{"compound": "Nb2Rh2InSb", "space_group": "I-42d", "system": "(110) surface, 6.5 Å film", "method": "r2SCAN meta-GGA", "surface energy [J/m2]": 2.01}
{"compound": "tetragonal InAg₂Au (100)", "space_group": "I4̄m2", "system": "4.2 Å film", "method": "DFT (PBEsol)", "surface energy [J/m2]": 0.94}
{"compound": "orthorhombic Pt₄ScMgSi₂", "space_group": "Amm2", "system": "neutral Pt-on-Si antisite (PtSi) (6-fold site), 24-atom cell, from the pure elements", "method": "r2SCAN+D3(BJ)-ATM", "defect formation energy [eV]": 2.16}
{"compound": "orthorhombic RhAsS (010)", "space_group": "Pca2₁", "system": "17.3 Å film", "method": "r2SCAN meta-GGA", "electron affinity [eV]": 4.64}
{"compound": "double perovskite Ca2FeOsO6", "space_group": "P21/c", "method": "r2SCAN+rVV10", "remark": "doubtful: the moment doesn't fit the electron count, so bands are partly filled on this k-mesh", "computed gap between filled and empty levels [eV]": 0.000}
{"compound": "hexagonal ZnCuAs (112̄0)", "space_group": "P6₃mc", "system": "8.2 Å film", "method": "SCAN+rVV10", "computed band gap [eV]": 0.41}
{"compound": "monoclinic V₃Ba₂O₉", "space_group": "P2₁", "method": "r2SCAN-L", "largest spin moment on one atom [μB]": 0.939}
{"compound": "orthorhombic Ni₅Co₃Ti", "space_group": "Imm2", "method": "EAM (force field)", "bulk modulus [GPa]": 165}
{"compound": "rhombohedral Po (101̄0)", "system": "9.6 Å film", "method": "HSE06 hybrid DFT", "density of states within about 0.2 eV of the Fermi level [states/eV per atom]": 0.488}
{"compound": "tetragonal BiMg₈ (001)", "space_group": "I4/mmm", "system": "8.9 Å film", "method": "HSE06 hybrid DFT", "work function [eV]": 3.79}
{"compound": "ZrIr", "space_group": "Cmcm", "system": "(001) surface, 6.5 Å film", "method": "HSE06 hybrid DFT", "work function [eV]": 4.28}
{"compound": "Mg4Sc3Ag", "space_group": "P4/mmm", "system": "(110) surface, 12.3 Å film", "method": "r2SCAN+SOC", "density of states within about 0.2 eV of the Fermi level [states/eV per atom]": 0.917}
{"compound": "K2HgGeSe4", "space_group": "I-42m", "method": "vdW-DF3-opt1", "remark": "doubtful: it includes the strain energy of another functional's geometry", "energy of formation [eV/atom]": -0.71}
{"compound": "PtNb2Se6", "space_group": "C2/m", "system": "sheet, 1 layer", "method": "r2SCAN+D3(BJ)", "energy of formation [eV/atom]": -0.71}
{"compound": "Cu₂Ag₂TeO₆", "system": "film, in (010) orientation,, about 9 Å thick (on the ordered crystal's own axes), with Zn for the outermost Cu", "method": "DFT (PBEsol)", "remark": "doubtful", "largest spin moment on one atom [μB]": 0.559}
{"compound": "cubic CoMoVTi (110)", "space_group": "F4̄3m", "system": "10.5 Å film", "method": "r2SCAN meta-GGA", "density of states within about 0.2 eV of the Fermi level [states/eV per atom]": 0.771}
{"compound": "CuHg2AlS4", "space_group": "I-4", "method": "SCAN", "mean electron mass [m_e]": 0.10}
{"compound": "cubic AgBC₄N₄", "space_group": "P4̄3m", "system": "Cl-for-C substitution (ClC), 6.25% Cl", "method": "HSE06 hybrid DFT", "remark": "doubtful", "computed gap between filled and empty levels [eV]": 1.871, "largest spin moment on one atom [μB]": 1.060}
{"compound": "TiV2", "space_group": "I4/mmm", "method": "MEAM (force field)", "remark": "doubtful: it relaxed to a cell whose proportions differ from the given one's by over 8%; without LO-TO splitting", "top optical phonon [cm-1]": 322}
{"compound": "orthorhombic AgCu₃Ni₄Co₄Al₄", "space_group": "Immm", "method": "DFT (PBEsol)", "net moment [μB/atom]": 0.20}
{"compound": "rhombohedral WNb₃", "space_group": "R3̄m", "system": "neutral Nb-site vacancy (VNb), 32-atom cell, Nb-rich", "method": "DFT-LDA", "remark": "doubtful: it includes the strain energy of another functional's geometry", "defect formation energy [eV]": 3.45}
{"compound": "hexagonal Sn₃Sc₃Si₂", "space_group": "P6̄2m", "method": "HSE06 hybrid DFT", "density of states within about 0.4 eV of the Fermi level [states/eV per atom]": 0.435}
{"compound": "Mg2PtSn", "space_group": "P4/mmm", "method": "vdW-DF2", "mean Fermi velocity [10⁵ m/s]": 8.118, "shear modulus (Hill average) [GPa]": 4.99, "Young's modulus (Hill average) [GPa]": 14.47, "elastic constant C11 [GPa]": 61.64, "elastic constant C12 [GPa]": 55.12, "elastic constant C13 [GPa]": 37.78}
{"compound": "Pb8Se3S3Te2", "space_group": "F222", "method": "vdW-DF-cx", "remark": "doubtful: it includes the strain energy of another functional's geometry", "energy of mixing from Pb4Se3Te and Pb4S3Te in the Fmmm structure [meV/atom]": 14.02}